tetragonal Ir₉RuFe₂ in P4/mmm, tetragonal, 99Ru Mössbauer spectrum | r2SCAN meta-GGA | isomer shift against Ru metal (Ru): -0.17 mm/s | quadrupole coupling (Ru): -0.06 mm/s | field gradient Vzz (Ru): -0.74 ×10²¹ V/m² | field gradient's asymmetry (Ru): 0.52
TiFe3 in Cmcm | r2SCAN meta-GGA | mean interband ε2 from 800 to 2500 nm: 29
tetragonal Pt₄TaMg₃ in P4/mmm, tetragonal | r2SCAN meta-GGA | shear modulus: 76.5 GPa | Young's modulus: 197 GPa | Poisson ratio: 0.29 | density: 13.7 g/cm³ | hydrostatic bulk modulus: 155 GPa | universal anisotropy index: 0.59
C14H8N2O8 in P-1 | r2SCAN+rVV10 shifted to the HSE06 gap | refractive index at 589 nm (at 52° from a): 1.54 | refractive index at 589 nm (at 21° from c): 1.95 | refractive index at 589 nm (at 39° from a): 2.02
rhombohedral RbGeAs in R3m, rhombohedral | HSE06 hybrid DFT | theoretical band gap: 0.7 eV
tetragonal ZrMg₈ in I4/mmm, tetragonal | r2SCAN meta-GGA | resistivity times mean free path along worst axis: 22.4 ×10⁻¹⁶ Ω m²
monoclinic Ru₃LaBa₄O₁₂ in C2/m, monoclinic | r2SCAN meta-GGA | bulk over shear modulus: 3.05 | longitudinal sound speed: 4.92 km/s | transverse sound speed: 2.35 km/s | mean sound speed: 2.64 km/s | Debye temperature: 318 K | minimum lattice thermal conductivity: 0.87 W/(m K)
RbAgSeCl6 in P312 | r2SCAN+rVV10 | field gradient Vzz (Se): -0.036 ×10²¹ V/m² | field gradient's asymmetry (Se): 0.07 | field gradient Vzz (Cl): 21.1 ×10²¹ V/m² | field gradient's asymmetry (Cl): 0.25 | quadrupole coupling size (Cl): 41.7 MHz | highest NQR line (Cl): 21.1 MHz
La2AgSi3 in Imm2 | r2SCAN meta-GGA | bulk modulus: 86 GPa
monoclinic Mg₂CaSrCl₈ in P2/m, monoclinic | HSE06 hybrid DFT | theoretical least direct gap: 6.14 eV | theoretical band gap with spin-orbit coupling: 6.10 eV
KCa2(HPO4)(H2PO4)3·2H2O in P1 | r2SCAN shifted to the HSE06 gap | refractive index at 589 nm (at 20° from b): 1.53 | refractive index at 589 nm (at 15° from c): 1.55 | refractive index at 589 nm (at 21° from a): 1.56
monoclinic La₆CN₃F₂ in C2/m, monoclinic | r2SCAN meta-GGA | elastic constant (C11): 168 GPa | elastic constant (C12): 61.3 GPa | elastic constant (C13): 69.0 GPa | elastic constant (C22): 170 GPa | elastic constant (C23): 70.6 GPa | elastic constant (C33): 166 GPa